Simulation summary

r²SCAN gives CaPd6Au2 [P4_2/mnm, no. 136] a Bader partial charge averaged over Ca sites of 1.34 e, a Bader partial charge averaged over Pd sites of -0.10 e and a Bader partial charge averaged over Au sites of -0.36 e. r²SCAN+rVV10 predicts that Ba2LaPaS6 [P2_1/c, no. 14] has a Bader partial charge averaged over Ba sites of 1.53 e, a Bader partial charge averaged over La sites of 1.92 e, a Bader partial charge averaged over Pa sites of 2.37 e and a Bader partial charge averaged over S sites of -1.22 e. r²SCAN gives ScPd5Cu2 [Pbam, no. 55] a Bader partial charge averaged over Sc sites of 1.63 e, a Bader partial charge averaged over Pd sites of -0.38 e and a Bader partial charge averaged over Cu sites of 0.13 e. r²SCAN predicts that IrPd2Sb6 [P-31m, no. 162] has a Bader partial charge averaged over Ir sites of -0.82 e, a Bader partial charge averaged over Pd sites of -0.59 e and a Bader partial charge averaged over Sb sites of 0.33 e. r²SCAN predicts that BaInF5 [Pmc21] has a Bader partial charge averaged over Ba sites of 1.76 e, a Bader partial charge averaged over In sites of 2.19 e and a Bader partial charge averaged over F sites of -0.79 e. r²SCAN predicts that Sr3PdIn3Ge2 [P-62m] has a Bader partial charge averaged over Sr sites of 1.33 e, a Bader partial charge averaged over Pd sites of -1.09 e, a Bader partial charge averaged over In sites of -0.07 e and a Bader partial charge averaged over Ge sites of -1.34 e. r²SCAN predicts that LiPbLuSe3 [C2/m] has a Bader partial charge averaged over Li sites of 0.89 e, a Bader partial charge averaged over Pb sites of 1.04 e, a Bader partial charge averaged over Lu sites of 1.92 e and a Bader partial charge averaged over Se sites of -1.29 e. r²SCAN+U gives CsMnCl3·2H2O [Pcca] a Bader partial charge averaged over Cs sites of 0.89 e, a Bader partial charge averaged over Mn sites of 1.51 e, a Bader partial charge averaged over O sites of -1.26 e, a Bader partial charge averaged over H sites of 0.61 e and a Bader partial charge averaged over Cl sites of -0.78 e. r²SCAN+U predicts that Ra2Fe(HP2O7)(P2O7) [P1, no. 1] has a Bader partial charge averaged over Ra sites of 1.75 e, a Bader partial charge averaged over Fe sites of 2.06 e, a Bader partial charge averaged over H sites of 0.69 e, a Bader partial charge averaged over P sites of 3.87 e and a Bader partial charge averaged over O sites of -1.55 e. r²SCAN+U gives CrP2O6 [C2/c, no. 15] a Bader partial charge averaged over Cr sites of 1.55 e, a Bader partial charge averaged over P sites of 3.89 e and a Bader partial charge averaged over O sites of -1.55 e. r²SCAN gives Mg2Pt2Ga [C2/c, no. 15] a Bader partial charge averaged over Mg sites of 1.61 e, a Bader partial charge averaged over Pt sites of -1.75 e and a Bader partial charge averaged over Ga sites of 0.27 e. r²SCAN gives BaThN2 [P63/mmc] a Bader partial charge averaged over Ba sites of 1.31 e, a Bader partial charge averaged over Th sites of 2.35 e and a Bader partial charge averaged over N sites of -1.83 e. r²SCAN gives Ag3Zn2Al2 [P-1, no. 2] a Bader partial charge averaged over Ag sites of -0.49 e, a Bader partial charge averaged over Zn sites of -0.10 e and a Bader partial charge averaged over Al sites of 0.83 e. r²SCAN+rVV10 gives C14H19NO4 [P2_1, no. 4] a Bader partial charge averaged over C sites of 0.28 e, a Bader partial charge averaged over H sites of 0.12 e, a Bader partial charge averaged over O sites of -1.23 e and a Bader partial charge averaged over N sites of -1.31 e. r²SCAN gives RbCuPdS5 [P2_1/m, no. 11] a Bader partial charge averaged over Rb sites of 0.83 e, a Bader partial charge averaged over Cu sites of 0.55 e, a Bader partial charge averaged over Pd sites of 0.30 e and a Bader partial charge averaged over S sites of -0.34 e. r²SCAN+rVV10 gives KHg2O2I [P6_222, no. 180] a Bader partial charge averaged over K sites of 0.85 e, a Bader partial charge averaged over Hg sites of 0.87 e, a Bader partial charge averaged over O sites of -1.00 e and a Bader partial charge averaged over I sites of -0.58 e. r²SCAN predicts that Rh2CuGe [P4/mmm] has a Bader partial charge averaged over Rh sites of -0.37 e, a Bader partial charge averaged over Cu sites of 0.26 e and a Bader partial charge averaged over Ge sites of 0.48 e. r²SCAN+rVV10 predicts that (NHXeSF5)(AsF6) [P-1, no. 2] has a Bader partial charge averaged over As sites of 3.26 e, a Bader partial charge averaged over N sites of -0.86 e, a Bader partial charge averaged over H sites of 0.51 e, a Bader partial charge averaged over Xe sites of 0.95 e, a Bader partial charge averaged over S sites of 3.73 e and a Bader partial charge averaged over F sites of -0.69 e. r²SCAN+U predicts that BiMgFeO5 [P2_1/c, no. 14] has a Bader partial charge averaged over Bi sites of 2.58 e, a Bader partial charge averaged over Mg sites of 1.77 e, a Bader partial charge averaged over Fe sites of 1.89 e and a Bader partial charge averaged over O sites of -1.25 e. r²SCAN gives CaY3Zn4 [P4/mmm] a Bader partial charge averaged over Ca sites of 1.31 e, a Bader partial charge averaged over Y sites of 1.48 e and a Bader partial charge averaged over Zn sites of -1.44 e. r²SCAN predicts that Dy3Cu4Ge4 [Immm, no. 71] has a Bader partial charge averaged over Dy sites of 1.56 e, a Bader partial charge averaged over Cu sites of -0.23 e and a Bader partial charge averaged over Ge sites of -0.94 e. r²SCAN predicts that Sc5As2Se2 [Cmce, no. 64] has a Bader partial charge averaged over Sc sites of 1.43 e, a Bader partial charge averaged over As sites of -1.94 e and a Bader partial charge averaged over Se sites of -1.64 e. r²SCAN predicts that La10Sn3Te3 [P-62m, no. 189] has a Bader partial charge averaged over La sites of 1.03 e, a Bader partial charge averaged over Sn sites of -1.90 e and a Bader partial charge averaged over Te sites of -1.51 e. r²SCAN predicts that Ca2Au4ZnSi3 [P-4m2, no. 115] has a Bader partial charge averaged over Ca sites of 1.45 e, a Bader partial charge averaged over Au sites of -1.15 e, a Bader partial charge averaged over Zn sites of 0.40 e and a Bader partial charge averaged over Si sites of 0.43 e.